1. ZrSn3S7Se (Pm): rVV10 mean electron mass 0.67 electron masses
2. Na2PbI4 (Cmmm): DFT-PBEsol calculated widest gap near the Fermi level 2.758 eV, calculated gap between filled and empty levels 2.758 eV
3. Ru5Rh(010) surface (Cm), thickness t = 5.4 Å: DFT-r2SCAN mean distance to the nearest neighbour 2.511 Å, distance between the film's outermost nuclei 3.942 Å, shortest distance between two atoms 2.470 Å
4. V2TiMoS8 (Pmm2), neutral Mo_V (site 1 of 2), relative to the pure elements, supercell of 24 atoms: DFT (LDA) (remark: doubtful: it includes the strain energy of another functional's geometry) defect formation energy 0.22 eV
5. In2Ga6As5Sb3 (P3m1), Ge_As (site 3 of 5), substituted fraction x = 1/15: DFT-r2SCAN lattice constant a 4.173 Å, lattice constant c 28.02 Å, mean distance from the doped site to its 4 nearest neighbours 2.464 Å, change in volume per atom -0.236 %
6. Fr2NaAlCl6(110) surface (Fm-3m), thickness t = 10.9 Å: DFT-HSE06 surface energy 0.20 J/m²
7. CdHg2Se2Te (Cm), Br_Te, substituted fraction x = 1/6: PET-OMat-S (machine-learned potential) substitution energy -0.74 eV
8. ordered Sn0.0625Ge0.0625Si0.875 (I-4m2), neutral V_Si (next to 4 Si), relative to the pure elements, supercell of 32 atoms: DFT (LDA) (remark: doubtful: it includes the strain energy of another functional's geometry) defect formation energy 3.41 eV
9. Si3C (P-6m2), (11-20) surface, 6.8 Å film: DFT-PBEsol electron affinity 4.61 eV
10. VCoSi(11-20) surface (R-3m), thickness t = 7.5 Å: GAM (remark: doubtful) net moment 0.35 μB per atom
11. Hf2Pd9Bi (P4/mmm): DFT-PBEsol density of states within about 0.4 eV of the Fermi level 0.315 states/eV per atom
12. ordered In0.2Ga0.8Sb(100) surface (Imm2), thickness t = 8.8 Å: DFT-HSE06 (remark: doubtful: it includes the strain energy of another functional's geometry) surface energy 0.49 J/m²
13. CrB4 (Pnnm), (001) surface, 4.2 Å film: DFT (LDA) net moment 0.23 μB per atom
14. YCo2Zn (R3m): DFT-HSE06 net moment 0.76 μB per atom
15. stannite Cu2HgSnSe4, Pd_Cu, substituted fraction x = 1/8: TM (remark: doubtful: the cell isn't fully relaxed) substitution energy 0.68 eV
16. SrLa2Rh9 (R-3m): DFT-r2SCAN density of states within about 0.4 eV of the Fermi level 0.960 states/eV per atom
17. Zr2Pd2InBi (I-42d): DFT-HSE06 volume 21.9 Å³ per atom
18. ordered Zn0.625Cd0.375S (Cm): DFT-PBEsol volume 21.2 Å³ per atom
19. V6W5Mo (Immm): DFT-HSE06 (remark: doubtful: it includes the strain energy of another functional's geometry) energy of formation -0.10 eV per atom
20. Mg2La3In4 (C2/m): optPBE-vdW density of states within about 0.4 eV of the Fermi level 0.686 states/eV per atom
21. Sr2ZrAlO6 (Fm-3m), vanadium incorporated on the Zr sublattice, substituted fraction x = 1/4: DFT-HSE06 density of states within about 0.4 eV of the Fermi level 0.329 states/eV per atom
22. Pd12AgSn3 (P4/mmm), neutral B_i, cell size N_atoms = 32: MS0 (remark: doubtful) density of states within about 0.4 eV of the Fermi level 0.569 states/eV per atom
23. Ca2PN3 (Cmce): DFT-PBEsol calculated smallest direct gap 2.663 eV
24. RhPd8(110) surface (I4/mmm), thickness t = 11.6 Å: vdW-DF2 density of states within about 0.2 eV of the Fermi level 2.199 states/eV per atom